Simulation summary

Crystal & System & Theory & Remark & Harmonic wavenumber [1/cm] \\
\hline
hydroxylated (-111) surface of monoclinic HfO2 with 2.3 terminal OH/nm² and 2.3 bridging OH/nm² & band of the umbrella of CH3 bonded to C (one mode per cell) at the reacting site after the step O-H* + Si(nPr)Cl3 → O-Si(nPr)Cl2* + HCl, simulation cell of 1.3 nm² & DFT-PBEsol & such values missed their lab check in r2SCAN+rVV10; the product may have lower forms & 1333 \\